Within HSE06@PBE, Rb2NaBiF6 (P4/mmm) (on the lattice of Cs2NaBiF6) is found to have a calculated energy band gap of 4.5 eV.
Ge2Sc2S5 (P-3m1) was studied in rev-vdW-DF2, where its calculated energy band gap equals 0.9 eV.